DFT results

When the PrCoSb2(0 0 1) surface (space group P4/nmm) (2 Sb termination above Pr and, on the other side, Pr termination above Sb) is calculated with DFT-r2SCAN, the surface energy averaged over both terminations is 0.86 J/m^2 and the mean tensile surface stress averaged over in-plane directions is 0.2 N/m.
When a random alloy of Mo3Si0.25Ga0.75 (space group Pm-3n) is calculated with DFT-r2SCAN, the mixing energy is -1.6 meV/atom, the mixing enthalpy interaction parameter is -0.034 eV per shared site, the mass per unit volume is 9.65 g cm⁻³ and the excess volume over the linear Vegard interpolation between end members is 0.0 %.